DFT results

| Formula | Space group | Method | Calculated band gap E_g [eV] |
|---|---|---|---|
| Bi3InBa3 | P6_3/m, hexagonal | r2SCAN+rVV10 | 0.8 |